* Cs1 H1 S1 [P2_1/m, #11]: PBEsol+D4 (remark: doubtful) hole conductivity effective mass (directional harmonic mean) 1.071 m_0
* Cd2 O10 P2 U1 [C2/m, #12]: PBEsol+SOC hole conductivity effective mass (directional harmonic mean) 1.703 m_0
* C16H10CdN4O2 [P-1, #2]: N12 hole conductivity effective mass (directional harmonic mean) 2.773 m_0
* Al1 In2 Se2 Te1 [Cm, #8], -2% biaxial strain in the (001) plane: rev-vdW-DF2 hole conductivity effective mass (directional harmonic mean) 0.239 m_0, energy difference ΔE with respect to the unstrained lattice 6.048 meV/atom, mean in-plane stress σ∥ (positive = tensile) -1.632 GPa
* TiPt3S8 [C2/m]: r²SCAN+rVV10 hole conductivity effective mass (directional harmonic mean) 1.359 m_0
* WO3 [Pbcn], at 8 GPa: HSE06 (remark: doubtful: the result may have an error that comes from the set-up or the analysis) hole conductivity effective mass (directional harmonic mean) 1.708 m_0
* C5H7N11O6 [P-1]: TM (remark: doubtful) hole conductivity effective mass (directional harmonic mean) 5.131 m_0
* La2 O4 Pb1 [Cmcm, #63]: PBEsol+D3 hole conductivity effective mass (directional harmonic mean) 1.115 m_0
* Cu1 Te2 Y1 [P-3m1, #164]: TASK hole conductivity effective mass (directional harmonic mean) 0.301 m_0
* F6 Rb3 Sb1 [R3, #146]: r2SCAN (remark: doubtful) hole conductivity effective mass (directional harmonic mean) 7.010 m_0
* Al2 B6 N5 P3 [P3m1, #156]: LAK hole conductivity effective mass (directional harmonic mean) 0.362 m_0
* S2 Zr1 [P6_3mc, #186]: rev-vdW-DF2 hole conductivity effective mass (directional harmonic mean) 0.766 m_0, arithmetic mean of the Voigt and Reuss shear moduli 21.64 GPa, isotropic Young's modulus in the Voigt–Reuss–Hill (VRH) scheme 54.24 GPa, elastic stiffness constant C11 132.9 GPa, elastic stiffness constant C12 27.49 GPa
* TaNbI6Br2 [C2], +0.75% uniaxial strain along [010]: rVV10 (remark: doubtful) hole conductivity effective mass (directional harmonic mean) 0.759 m_0
* Br1 Cl2 Rb1 [R-3m, #166]: PBEsol hole conductivity effective mass (directional harmonic mean) 1.781 m_0, arithmetic mean of the Voigt and Reuss shear moduli 6.26 GPa, isotropic Young's modulus in the Voigt–Reuss–Hill (VRH) scheme 16.28 GPa, elastic stiffness constant C11 22.61 GPa, elastic stiffness constant C12 11.04 GPa
* C14H4Se12 [P21]: rVV10 hole conductivity effective mass (directional harmonic mean) 0.933 m_0
* C7H6N2 [P2_1, #4]: GLLB-SC (remark: doubtful) hole conductivity effective mass (directional harmonic mean) 8.509 m_0
* S [P2_1/c, #14], +2% biaxial strain in the (010) plane, other dimensions held: r²SCAN+D3(BJ) (remark: doubtful) hole conductivity effective mass (directional harmonic mean) 1.709 m_0
* Al4Te4BrClI2 [P1]: PBEsol+D3(BJ) hole conductivity effective mass (directional harmonic mean) 0.771 m_0
* Ag1 Bi1 Cu1 K4 Sb1 [Cm, #8], +1.5% uniaxial strain along [001], other dimensions held: EV93 hole conductivity effective mass (directional harmonic mean) 1.507 m_0
* Cr1 S4 Se2 W2 [P3m1, #156]: r²SCAN+rVV10 hole conductivity effective mass (directional harmonic mean) 0.994 m_0
* Cu3 P1 S4 [I-42m, #121]: r2SCAN hole conductivity effective mass (directional harmonic mean) 0.494 m_0
* In2 Se1 Te1 [P3m1, #156], P3m1 order with 17% unlike pairs: r²SCAN+D3(BJ) hole conductivity effective mass (directional harmonic mean) 0.168 m_0, energy relative to the P-6m2 ordering with 33% unlike pairs 0.190 meV/atom
* C14H8S2 [P2_1/c, #14], at 8 GPa: r²SCAN+D4 hole conductivity effective mass (directional harmonic mean) 1.276 m_0
* Al1 Ga1 In5 N7 [R3m, #160], -0.5% uniaxial strain along [0001]: r2SCAN (remark: doubtful) hole conductivity effective mass (directional harmonic mean) 0.688 m_0
* O2 S1 [Aea2, #41]: LDA+SOC hole conductivity effective mass (directional harmonic mean) 1.775 m_0
* Br6 Cd1 Si1 [R-3, #148]: r2SCAN (remark: doubtful) hole conductivity effective mass (directional harmonic mean) 1.415 m_0
* Ag1 Cd2 Ga1 S4 [Pmn2_1, #31], -1.2% uniaxial strain along [001]: PBEsol hole conductivity effective mass (directional harmonic mean) 0.375 m_0, energy difference ΔE with respect to the unstrained lattice 0.871 meV/atom, uniaxial tensile stress (negative in compression) -0.918 GPa
* 6H-SiC [P6_3mc, #186], +1.5% shear strain between [1-100] and [11-20]: GFN1-xTB (tight binding) hole conductivity effective mass (directional harmonic mean) 1.043 m_0, energy difference ΔE with respect to the unstrained lattice 1.085 meV/atom, τ 2.053 GPa; vs experimental value: SiC (6H, P63mc): hole mass = 1 m_e (p-type, Hall measurements)
* Ag1 Au1 Se4 Si1 Zn1 [I-4, #82]: HLE16 hole conductivity effective mass (directional harmonic mean) 1.012 m_0
* InSH [Pm], -2% uniaxial strain along [001]: rev-vdW-DF2 hole conductivity effective mass (directional harmonic mean) 2.303 m_0, energy difference ΔE with respect to the unstrained lattice 1.645 meV/atom, uniaxial tensile stress (negative in compression) -1.080 GPa
* CaPb2S3 [P-3m1]: r2SCAN hole conductivity effective mass (directional harmonic mean) 0.269 m_0, arithmetic mean of the Voigt and Reuss shear moduli 34.01 GPa, isotropic Young's modulus in the Voigt–Reuss–Hill (VRH) scheme 85.59 GPa, elastic stiffness constant C11 99.65 GPa, elastic stiffness constant C12 31.79 GPa
* Ag1 Au1 Cs2 P2 Rb2 [C2, #5], +3.6% shear strain between [010] and [100]: PBEsol+D3(BJ) hole conductivity effective mass (directional harmonic mean) 1.583 m_0